Computed values

Task: estimate the r2SCAN+rVV10 result for a free-standing (110) film of 5 cation layers cut from polar orthorhombic (Pmn21) HfO2 (indexed on a 3.4 × 5.1 × 3.8 Å cell, with 1 HF taken up on each face per 47 Å² cell) (remark: the same calculation in HSE06 missed its lab check; sensitive to the arrangement of H; the k-mesh can miss a band edge).
Answer: ionisation energy (from the bulk band edge, mean of both faces) 7.68 eV

Task: estimate the r2SCAN+rVV10 result for a polar o-phase (Pca21) ZrO2 (010) film with 6 layers of metal ions and vacuum on both sides (polar axis c, at +3% biaxial strain, bare) (remark: not checked against measurements; it may have no barrier to the lower form; only metastable; the k-mesh can miss a band edge).
Answer: ionisation energy (mean of both faces) 7.42 eV, electron affinity (mean of both faces) 3.58 eV and theoretical band gap (counting any surface states) 3.8 eV

Task: estimate the r2SCAN+rVV10 result for a polar o-phase (Pca21) Hf0.5Zr0.5O2 (101) film with 5 layers of metal ions and vacuum on both sides (polar axis c, Hf and Zr in alternate planes, bare) (remark: the same calculation in HSE06 missed its lab check; it may have no barrier to the lower form; only metastable; the k-mesh can miss a band edge).
Answer: ionisation energy (from the bulk band edge, polarization's positive face) 6.24 eV and ionisation energy (from the bulk band edge, polarization's negative face) 7.27 eV